## LiLa4AuO8 (lithium lanthanum gold oxide) (Cmmm), neutral gold-on-lanthanum antisite (AuLa) (site 2 of 2), 28-atom cell
PBE+D3 results
computed maximum gap around the Fermi energy: 1.684 eV
computed E_LUMO − E_HOMO: 1.684 eV

## TaNb2N3 (tantalum niobium nitride) (P-6m2), neutral nitrogen interstitial (N(i)), 24-atom cell, from the pure elements
DFT-PBEsol results
E_form: 4.81 eV

## AlGa3N4 (aluminum gallium nitride) (P-43m)
DFT-r2SCAN results
cell volume per atom: 11.2 Å³ per atom

## VNbO4 (vanadium niobium oxide) (Imm2), (100) slab, 8.0 Å film
optB88-vdW results
remark: doubtful
density of electronic states g(E) within roughly 0.2 eV on either side of the Fermi level: 0.207 states/eV per atom
spin polarisation of the electronic states near the Fermi level: 99.98 %

## InGaSc2O6 (indium gallium scandium oxide) (Cm)
SevenNet-0 (machine-learned potential) results
Voigt–Reuss–Hill shear modulus: 43.12 GPa
E_Hill: 116.1 GPa
maximum zone-centre vibrational frequency of the computational cell: 682.7 cm-1
ν_H: 0.346
longitudinal sound velocity v_l (polycrystalline): 6.265 km/s
transverse sound velocity v_t of the polycrystalline aggregate: 3.036 km/s

## Nowotny–Juza lithium zinc phosphide, neutral phosphorus-on-zinc antisite (PZn), 24-atom cell
DFT (LDA) results
remark: doubtful
net magnetic moment of the simulation cell (spin only): 0.328 μB
largest local magnetic moment (spin contribution): 0.033 μB

## TiCo2Al intermetallic (P4/mmm), (110) slab, 4.1 Å film
DFT-PBEsol results
computed band gap: 0.00 eV

## SnGeSTe(010) slab (Cm), 6.3 Å film
DFT-PBEsol results
remark: doubtful: it includes the strain energy of another functional's geometry
specific surface energy: 0.40 J m-2

## aurivilliusite (Hg2OI), 2D slab, 1 layer
PBE+D3(BJ) results
remark: doubtful: the cell's symmetry or starting geometry may have kept it from a lower structure
E_form: -0.20 eV/atom

## rhombohedral bismuth selenide (R-3m), 2D slab, 2 layers
PBE+D3(BJ) results
energy of cleavage: 0.41 J m-2

## Al6P4SbAs (Cm)
GFN1-xTB (tight binding) results
cell volume per atom: 21.8 Å³ per atom

## Zr3N2 (zirconium nitride) (R-3c)
SCAN results
density of electronic states g(E) within roughly 0.4 eV on either side of the Fermi level: 0.434 states/eV per atom

## Zn6S5Se (P3m1), Cl substituting for S (site 1 of 5), 20% Cl
DFT-PBE results
cell parameter a: 3.894 Å
unit-cell parameter c: 20.02 Å
⟨d⟩ from the doped site to its 4 NNs: 2.688 Å
ΔV_atom/V_atom: 5.650 %

## Bi2O2Se (bismuth oxyselenide) (I4/mmm), neutral vacant bismuth site (VBi), 25-atom cell, from the pure elements
rev-vdW-DF2 results
E_form: 4.53 eV

## TiVO4 (I-4m2), (100) surface, 7.5 Å film
DFT (LDA) results
remark: doubtful: it includes the strain energy of another functional's geometry
specific surface energy: 0.80 J m-2

## SnZr2GeSi2N8 (Pm)
MACE-MPA-0+D3(BJ) (machine-learned potential) results
maximum zone-centre vibrational frequency of the computational cell: 794.7 cm-1